{"formula": "clean Nb(110)", "case": "surface Nb atom (bonded to 14 Nb; 2.2 Å below the surface's top heavy atom; one of 16 alike)", "xc": "r²SCAN+rVV10", "shortest bond length Nb-Nb [Å]": 2.78, "longest bond length Nb-Nb [Å]": 3.30}
{"formula": "Si–Si scission by aqueous HF/H3O⁺ in Si(SiH3)F2-SiH3 (Si cluster model)", "case": "3 further explicit waters, etchant at 1 mol/L, its parts already together, an alternative to the lowest path found, direct path with no adduct", "xc": "LC-ωPBE-D3(BJ)/SMD//B3LYP-D4", "remark": "this method missed its lab check", "Gibbs energy barrier at 25 °C (largest rise from the reactants or any minimum reached first) [kJ/mol]": 136.9}
{"formula": "a-InGaZnO4 (low density, 5.53 g/cc)", "case": "In atom (bonded to 5 O at 2.07 to 2.28 Å), defect-free, quenched sample 8", "xc": "LAK on r²SCAN geometries", "remark": "such values missed their lab check, which had only other elements; a learned potential made the glass", "quadrupole coupling C_Q of ¹¹⁵In [MHz]": -251}
{"formula": "trimolybdenum silicide (Mo3Si)", "sg": "Pm-3n, No. 223", "case": "carbon displaced off-center from the silicon lattice site", "xc": "RPBE", "remark": "not checked against measurements", "formation energy relative to that of C's most stable site (extreme Mo-rich limit, where a native defect costs no energy) [eV]": 0.00, "formation energy relative to that of C's most stable site (extreme Si-rich limit, where a native defect costs no energy) [eV]": 2.30, "formation energy relative to that of C's most stable site (chemical potentials midway between their two extremes) [eV]": 0.57}
{"formula": "gas-phase reaction TiCl3Br → TiCl2Br + Cl", "xc": "CCSD(T)//PBE0-D3(BJ)", "bond dissociation enthalpy at 298 K [kJ/mol]": 375.1}
{"formula": "a free-standing (100) film of 5 cation layers cut from rutile (P42/mnm) GeO2", "case": "bare", "xc": "PBEsol on r²SCAN+rVV10 geometries", "remark": "not checked against measurements", "surface energy (mean of both faces) [J/m2]": 1.03, "energy relative to the bulk rutile (P42/mnm) phase [meV per cation]": 326.9, "magnitude of the difference between its faces' vacuum levels [eV]": 0.00}
{"formula": "amorphous In-Zn mixed oxide with a molar In-to-Zn ratio of 1:3", "case": "O atom (bonded to 1 In and 3 Zn; 3.61 Å from the defect) (the lower in coupling of 2 such) at an O vacancy holding two H (charge +2; as one H on metal and a hydroxyl; the missing O was bonded to 1 In and 3 Zn; nearest metals Zn at 2.0 Å, Zn at 2.3 Å, Zn at 2.4 Å, In at 2.4 Å and Zn at 3.2 Å)", "xc": "LAK on r²SCAN geometries", "remark": "such values missed their lab check; a learned potential made the glass", "quadrupole coupling C_Q of ¹⁷O [MHz]": -2.26}
{"formula": "O interstitial in amorphous In-Zn-O (In:Zn = 1:2)", "case": "at a site where it rests at charge 0 as a peroxide ion, with O bonded to In at 2.23 Å, In at 2.32 Å, and O bonded to In at 2.19 Å, In at 2.29 Å, In at 2.41 Å, Fermi level at the conduction band minimum, against ½O2", "xc": "DFT (r2SCAN)", "remark": "a learned potential made the glass; not checked against measurements, and a related check on crystals missed; one site in one model", "formation energy (charge 0) [eV]": 0.66, "formation energy (charge -2) [eV]": -0.50}